DFT results

Q: What does PBEsol give for Zr at the Σ19 (116)[1-10] symmetric tilt grain boundary in bcc Mo (one solute atom per 0.61 nm²) (remark: the same calculation in r2SCAN missed its lab check)?
A: The E_seg at the most favorable segregation site, relative to a substitutional site in bulk Mo (negative if bound) is -1.41 eV.

Task: estimate the r2SCAN result for zinc at the coincidence-lattice interface of molybdenum (110) with the (0001) face of β-phase Si3N4 (substituting on the most open Mo site, one solute atom per 1.05 nm², matched at 15:2 surface cells, rotated by 19.5°, Si3N4 strained by 3.6% and 1.5%) (remark: not checked against measurements; an idealized interface, with no sites tried inside the Si3N4).
Answer: E_seg vs. substitutional solute in bulk Mo (E_seg < 0: segregation favored) -0.71 eV

Q: What does RPBE give for Zn segregated to the coincidence interface between Mo(110) and TiN(001) (one solute atom per 0.84 nm², matched at 12:10 surface cells, rotated by 26.2°, TiN strained by -1.9% and -4.1%) (remark: not checked against measurements; an idealized interface, with no sites tried inside the TiN)?
A: The E_seg at the most favorable segregation site, relative to a substitutional site in bulk Mo (negative if bound) is -0.49 eV.

Task: estimate the r2SCAN result for Ru at the coincidence interface of Mo(110) with N-terminated WC-type TaN(0001) (substituting on the most compressed Mo site, one solute atom per 1.05 nm², matched at 15:14 surface cells, rotated by 0.4°, TaN strained by 1.4% and -0.7%) (remark: not checked against measurements; an idealized interface, with no sites tried inside the TaN).
Answer: E_seg vs. substitutional solute in bulk Mo (E_seg < 0: segregation favored) 0.36 eV